PH4Cl in #216 / r²SCAN+D4 / enthalpy of formation -0.26 eV/atom; vs observed: PH4Cl (phase not stated): formation enthalpy = -0.25 eV/atom
CaMgZnBi2 in P3m1 / DFT-HSE06 / calculated band gap 0.18 eV